Calculated properties

## Yb2NbAsO8 (space group I-4m2)
r2SCAN0 results
remark: doubtful: it includes the strain energy of another functional's geometry
formation energy referenced to the I41/amd phases of YbNbO4 and YbAsO4: 3.408 meV per atom